Calculated properties

Calculations on Cu3Sb2P4 in No. 215 with r²SCAN yield a density of 4.870 g/cm³, a mean distance to the nearest neighbour of 2.491 Å, a lattice constant a of 5.752 Å and a mean distance from the Cu site to its 4 nearest neighbours of 2.491 Å.
Measurements on ZrSi (FeB type, Pnma) find a density of 5.66 g/cm³. With r²SCAN, we obtain for ZrSi in No. 65 a density of 5.423 g/cm³, a mean distance to the nearest neighbour of 2.731 Å, a lattice constant a of 3.920 Å, a lattice constant b of 4.899 Å, a lattice constant c of 3.805 Å and a mean distance from the Zr site to its 12 nearest neighbours of 2.990 Å.
Calculations on CaGa6 in No. 221 with r²SCAN yield a density of 3.719 g/cm³, a mean distance to the nearest neighbour of 2.596 Å, a lattice constant a of 5.893 Å and a mean distance from the Ga site to its 5 nearest neighbours of 2.490 Å.
Experiment gives unstrained Co9S8 (Fm-3m) a density of 5.321 g/cm³ (pycnometry). With PBE, we obtain for Co9S8 in No. 225 (+2.25% biaxial strain in the (001) plane) a density of 5.414 g/cm³, a mean distance to the nearest neighbour of 2.157 Å, a shortest distance from S to its first shell of neighbours of 2.118 Å, a longest distance from S to its first shell of neighbours of 2.428 Å and a strain normal to the (001) plane of -1.579 %.
With PBEsol, we obtain for InAl2Sb3 in No. 156 a density of 4.808 g/cm³, a mean distance to the nearest neighbour of 2.683 Å, a lattice constant a of 4.430 Å, a lattice constant c of 10.85 Å and a mean distance from the Sb site to its 4 nearest neighbours of 2.714 Å.
Measurements on unstrained Ca2Nb2O7 (phase not stated) find a density of 4.39 g/cm³. Calculations on pyrochlore Ca2Nb2O7 (-1% biaxial strain in the (110) plane) with PBEsol yield a density of 4.523 g/cm³, a mean distance to the nearest neighbour of 2.038 Å, a shortest distance from Ca to its first shell of neighbours of 2.236 Å, a longest distance from Ca to its first shell of neighbours of 2.248 Å and a strain normal to the (110) plane of 0.600 %.
With PBEsol, we obtain for GaAl5N3As3 in No. 156 a density of 4.109 g/cm³, a mean distance to the nearest neighbour of 2.066 Å, a lattice constant a of 3.538 Å, a lattice constant c of 17.57 Å and a mean distance from the As site to its 4 nearest neighbours of 2.358 Å.
Calculations on Zn2BVO6 in No. 146 with PBEsol yield a density of 5.025 g/cm³, a mean distance to the nearest neighbour of 1.643 Å, a lattice constant a of 4.804 Å, a lattice constant c of 14.31 Å and a mean distance from the Zn site to its 6 nearest neighbours of 2.095 Å.
Calculations on Ta3SbS10 in No. 99 with PBE yield a density of 3.016 g/cm³, a mean distance to the nearest neighbour of 2.335 Å, a lattice constant a of 6.454 Å, a lattice constant c of 13.02 Å and a mean distance from the Sb site to its 5 nearest neighbours of 2.709 Å.
With r2SCAN+D3(BJ), we obtain for As2S2Te in No. 109 a density of 4.110 g/cm³, a mean distance to the nearest neighbour of 2.356 Å, a lattice constant a of 6.371 Å, a lattice constant c of 13.60 Å and a mean distance from the As site to its 2 nearest neighbours of 2.265 Å.
Calculations on In2Ga in No. 189 with r²SCAN yield a density of 6.952 g/cm³, a mean distance to the nearest neighbour of 3.028 Å, a lattice constant a of 8.380 Å, a lattice constant c of 3.527 Å and a mean distance from the In site to its first shell of neighbours of 3.289 Å.
Calculations on Hf2Ti2N3 in No. 160 with PBEsol yield a density of 9.994 g/cm³, a mean distance to the nearest neighbour of 2.150 Å, a lattice constant a of 3.080 Å, a lattice constant c of 30.01 Å and a mean distance from the Ti site to its first shell of neighbours of 2.124 Å.
With PBE, we obtain for K2LaLuS4 in No. 12 a density of 3.966 g/cm³, a mean distance to the nearest neighbour of 2.867 Å, a lattice constant a of 14.91 Å, a lattice constant b of 4.128 Å, a lattice constant c of 7.170 Å and a β of the conventional cell of 99.29 °.
In experiments on NiBi (P63/mmc), a = 4.078, c = 5.371 Å (NiAs type). Calculations on NiAs-type NiBi in No. 194 with PBE yield a density of 11.17 g/cm³, a mean distance to the nearest neighbour of 2.689 Å, a lattice constant a of 4.179 Å, a lattice constant c of 5.260 Å and a mean distance from the Bi site to its 6 nearest neighbours of 2.748 Å.
With PBE, we obtain for In3ScO6 in No. 146 a density of 6.245 g/cm³, a mean distance to the nearest neighbour of 2.124 Å, a lattice constant a of 5.517 Å, a lattice constant c of 14.69 Å and a mean distance from the Sc site to its 6 nearest neighbours of 2.147 Å.
With PBEsol, we obtain for AlBNAs in No. 160 a density of 4.248 g/cm³, a mean distance to the nearest neighbour of 1.791 Å, a lattice constant a of 3.249 Å, a lattice constant c of 16.26 Å and a mean distance from the As site to its 3 nearest neighbours of 2.048 Å.
With PBEsol, we obtain for LuY in No. 221 a density of 7.415 g/cm³, a mean distance to the nearest neighbour of 3.373 Å, a lattice constant a of 3.895 Å and a shortest distance from Lu to another atom of 3.373 Å.
With PBEsol, we obtain for CaGeS2 in R-3m a density of 3.485 g/cm³, a mean distance to the nearest neighbour of 2.745 Å, a lattice constant a of 3.897 Å, a lattice constant c of 19.22 Å and a mean distance from the Ge site to its 6 nearest neighbours of 2.728 Å.
Calculations on SnReSSe3 in No. 156 with PBE+D3(BJ) yield a density of 7.366 g/cm³, a mean distance to the nearest neighbour of 2.591 Å, a lattice constant a of 3.519 Å, a lattice constant c of 12.06 Å and a mean distance from the Sn site to its 6 nearest neighbours of 2.707 Å.
With PBE+D3(BJ), we obtain for W3ReS4Se4 in No. 156 a density of 8.874 g/cm³, a mean distance to the nearest neighbour of 2.456 Å, a lattice constant a of 3.202 Å, a lattice constant c of 24.90 Å and a mean distance from the Re site to its 6 nearest neighbours of 2.469 Å.
Calculations on SnSi5 in Amm2 with PBE yield a density of 3.170 g/cm³, a mean distance to the nearest neighbour of 2.398 Å, a lattice constant a of 6.559 Å, a lattice constant b of 3.977 Å, a lattice constant c of 20.82 Å and a mean distance from the Sn site to its 4 nearest neighbours of 2.622 Å.
When ZnO (F-43m) is measured, a = 4.47 Å (zinc-blende). When ZnO (zincite, P63mc) is measured, the density is 5.66 g/cm³ (293 K). With PBEsol, we obtain for ZnO in No. 216 a density of 5.733 g/cm³, a mean distance to the nearest neighbour of 1.971 Å, a lattice constant a of 4.551 Å and a mean distance from the O site to its 4 nearest neighbours of 1.971 Å.
Calculations on Mn5CdTe in No. 123 with PBEsol yield a density of 7.830 g/cm³, a mean distance to the nearest neighbour of 2.679 Å, a lattice constant a of 3.802 Å, a lattice constant c of 7.552 Å and a mean distance from the Te site to its 8 nearest neighbours of 2.679 Å.
With rev-vdW-DF2, we obtain for VWSSe3 in P3m1 a density of 7.122 g/cm³, a mean distance to the nearest neighbour of 2.473 Å, a lattice constant a of 3.274 Å, a lattice constant c of 12.65 Å and a mean distance from the V site to its 6 nearest neighbours of 2.431 Å.